DFT results

When the (001) face of SrAgTaS4 (space group P2_1/m) (7.7 Å film) is calculated with rev-vdW-DF2, the calculated direct gap Eg,dir is 2.143 eV.

We ran r2SCAN on the (010) face of WMoIrAg (space group Pmm2) (6.7 Å film) and found that its DOS within ~0.2 eV of EF is 0.705 states/eV per atom.

We ran HSE06 on the (101) face of indium monotelluride (space group I4/mcm) (5.4 Å film) and found that its electron affinity (EA) is 3.9 eV.

When Y2Co2In (space group P4/mbm) is calculated with PBEsol, the a-axis length is 6.982 Å, the c-axis lattice parameter is 3.912 Å, the ρ_calc is 7.149 g/cm^3, the ⟨dNN⟩ is 2.584 Å and the mean interatomic distance between indium and its 4 nearest neighbouring atoms is 2.820 Å.

We ran LDA on Zn at the Ni position in half-Heusler UNiSn (1 in 8) and found that its substitution energy is 1.2 eV.

When Hf at the Zr position (site 2 of 2) in Zr4TiN5 (space group R-3m) (8.33% Hf) is calculated with r2SCAN, the a-axis length is 3.199 Å, the c-axis lattice parameter is 39.07 Å, the average bond length at the dopant site (6 nearest neighbors) is 2.232 Å and the relative change in mean atomic volume is -0.299 %.

When Zn at the Fe position (site 4 of 5) in Fe5Co3B4 (space group Cm) (1 in 15) is calculated with r²SCAN+rVV10 (remark: doubtful: it includes the strain energy of another functional's geometry), the substitution energy is 1.0 eV.

We ran LDA on Ir4Mg2CdSi (space group Fmm2) and found that its DOS within ~0.4 eV of EF is 0.447 states/eV per atom.

When neutral interstitial S in TaSn4S7Se3 (space group P3m1) (45-atom cell, from the pure elements) is calculated with rev-vdW-DF2 (remark: doubtful: it includes the strain energy of another functional's geometry), the formation enthalpy is 1.5 eV.

When the (110) surface of Nb2RhCo (space group P4/mmm) (7.9 Å film) is calculated with LDA (remark: doubtful: it includes the strain energy of another functional's geometry), the surface energy is 2.8 J m-2.

When a (100) slab of YAuCuSi2 (about 10 Å thick, with Ag for the outermost Au) is calculated with vdW-DF3-opt2, the calculated VBM–CBM gap is 0.0 eV.

When Hf2Ni4ZnGa (space group P-3m1) is calculated with r²SCAN+rVV10, the E_f is -0.5 eV/atom.

When the (101) face of Ti4NbGa3 (space group I4/mcm) (11.2 Å film) is calculated with r2SCAN (remark: doubtful), the surface energy is 2.0 J m-2.

We ran PET-MAD-S 1.6 (machine-learned potential) on Ca2Pd2Ga (space group C2/c) and found that its V/N is 21 Å³/atom.

When Li at the Mg position in MgHf2In3 (space group Cmmm) (1 in 6) is calculated with rev-vdW-DF2 (remark: doubtful: it includes the strain energy of another functional's geometry), the substitution energy is -0.2 eV.

We ran HSE06 on Pb at the Ga position (next to 3 N) in GaAlNAs (space group Cm) (1 in 9) and found that its substitution energy is 2.3 eV.

When I substituting for Br in Y3O4Br (space group Cmcm) (16.7% I) is calculated with r²SCAN+D3(BJ)-ATM, the calculated largest spacing between adjacent energy levels near the Fermi level is 5.056 eV and the calculated highest occupied to lowest unoccupied eigenvalue gap is 5.056 eV.

We ran AM05 on FeCo4Ni8 (space group C2/m) and found that its magnetization M is 1.1 μB/atom.

When the (11-20) face of CsMnVCl6 (space group P312) (9.5 Å film) is calculated with PBEsol, the electron affinity (EA) is 5.3 eV.

We ran MS0 on ScHf2ZrN4 (space group P2/m) and found that its DOS within ~0.4 eV of EF is 0.276 states/eV per atom.

When the (11-20) surface of La2Au6Al (space group P-3m1) (6.3 Å film) is calculated with r²SCAN+SOC, the electron work function is 4.3 eV.

When a neutral Kr interstitial in Y5TeSe5 (space group P-1) (33-atom cell, from the pure elements) is calculated with PBEsol, the formation enthalpy is 2.3 eV.

We ran r2SCAN on the (10-10) face of Be2Ru (space group P6_3/mmc) (11.2 Å film) and found that its electron work function is 4.6 eV.

We ran HISS on the (100) face of CoPt4Ni4 (space group I4/mmm) (11.9 Å film) (remark: doubtful: it includes the strain energy of another functional's geometry) and found that its surface energy is 1.7 J m-2.

When Ag at the Ca position in cubic pyrochlore calcium pyroniobate (1 in 8) is calculated with evGW0@r²SCAN, the calculated highest occupied to lowest unoccupied eigenvalue gap is 2.175 eV.

We ran PET-OMat-S (machine-learned potential) on BaSr2Au6 (space group P6/mmm) and found that its B0 is 46 GPa.

When GaAlAsSb (space group R3m) is calculated with PET-MAD-S 1.6 (machine-learned potential), the B0 is 57 GPa.

When TaTi3Co12 (space group Immm) is calculated with PET-OMat-S (machine-learned potential), the B0 is 182 GPa.

We ran r2SCAN on a neutral Y vacancy in Y3In4 (space group R-3) (28-atom cell) and found that its DOS within ~0.4 eV of EF is 0.569 states/eV per atom.

We ran r2SCAN on Nb substituting for Hg in stannite Cu2HgSiTe4 (space group I-42m) (1 in 5) and found that its a-axis length is 6.150 Å, its c-axis lattice parameter is 11.86 Å, its average bond length at the dopant site (4 nearest neighbors) is 2.748 Å and its relative change in mean atomic volume is 0.130 %.

We ran r2SCAN on In2GaAlAs4 (space group R3m) and found that its a-axis length is 4.163 Å and its c-axis lattice parameter is 40.93 Å.

When the (110) surface of BSi2As (space group I-42d) (7.2 Å film) is calculated with PBEsol, the electron work function is 4.7 eV.